Simulation summary

Crystal  Space group  System  Theory  Remark  Result
SrLaAgSn  F-43m  -  PBEsol  -  bulk resistivity at room temperature 33.9 μΩ cm
SnGe2SiO8  C2/m  -  LAK  doubtful: it includes the strain energy of another functional's geometry  enthalpy of formation -2.10 eV per atom
Ta2Co  I4/mcm  +2% biaxial strain in the (110) plane  PBEsol  without LO-TO splitting  maximum zone-center phonon frequency (no LO-TO splitting) 311 cm⁻¹
Pd3AuZn4  P4/mmm  -  r²SCAN+SOC  -  volume 14.3 Å³ per atom